Calculations on a surface Mo atom (bonded to 2 O and 10 Mo, and to Cl of the adsorbate; 1.1 Å below the adsorbate-free surface's top heavy atom; one of 2 alike) beside intact adsorbed MoCl5 on Mo(110), with half a layer of O in threefold hollows (2×1) (coverage 0.89 per nm²) with RPBE ΔSCF on r2SCAN+rVV10 geometries (remark: its lab check passed, but had no case like this; partly dissociated, with a bond stretched by over 18%; at best metastable, as a reacted form is lower) yield a BE(Mo 3d5/2) relative to the Fermi edge with single-line experimental calibration of 228.28 eV and a ΔE_B(Mo 3d5/2) relative to the substrate line of 0.39 eV.